First-principles data

tetragonal (P42/nmc) ZrO2:Ga,F with Ga at a cation-site fraction of 6.25% and F at an anion-site fraction of 3.12%, stress-free, one quasi-random Zr30Ga2O62F2 cell by HSE06 on r2SCAN+rVV10 geometries (remark: not checked against measurements) -> highest occupied level relative to that of the polar Pca2_1 phase, aligned at the anions -0.15 eV, anion-aligned conduction band edge, with the polar Pca21 phase's conduction band edge as zero 0.07 eV